DFT results

1. CsK<sub>2</sub>Br<sub>3</sub> [Immm]: G0W0+BSE binding energy of the lowest direct exciton 0.924 eV, energy of the lowest bright exciton 6.257 eV, refractive index at 589 nm with excitons 1.659
2. CoNbO<sub>3</sub> [R-3]: r2SCAN meta-GGA (remark: not the ground state) density 6.034 g/cm³, mean distance to the nearest neighbour 1.991 Å, lattice constant a 5.292 Å, lattice constant c 13.61 Å, mean distance from the Nb site to its 6 nearest neighbours 2.038 Å
3. Ca<sub>2</sub>AlTaO<sub>6</sub> [Fm-3m]: DFT-LDA energy of formation -3.57 eV per atom
4. Na2SnZrSe3S [Pm]: AM05 energy of formation -1.07 eV per atom